Calculated properties

With G₀W₀@HSE06, we obtain for LaCuO3 (R-3c, #167) a minimum spin-conserving direct band gap (HSE06+G0W0) of 2.81 eV, a spin splitting of the conduction band edge (HSE06+G0W0) of 0.00 eV, a G0W0 quasiparticle band gap with an HSE06 starting point of 2.31 eV and a valence band edge spin splitting (HSE06+G0W0) of 0.00 eV. Calculations on Cu2ZnMnIn2O6 (Pm) with G₀W₀@HSE06 yield a minimum spin-conserving direct band gap (HSE06+G0W0) of 2.23 eV, a spin splitting of the conduction band edge (HSE06+G0W0) of 0.00 eV, a G0W0 quasiparticle band gap with an HSE06 starting point of 2.03 eV and a valence band edge spin splitting (HSE06+G0W0) of 0.00 eV. Calculations on FeV(BO3)2 (P2/c, #13) with G₀W₀@HSE06 yield a minimum spin-conserving direct band gap (HSE06+G0W0) of 3.48 eV, a spin splitting of the conduction band edge (HSE06+G0W0) of 0.00 eV, a G0W0 quasiparticle band gap with an HSE06 starting point of 3.30 eV and a valence band edge spin splitting (HSE06+G0W0) of 0.00 eV.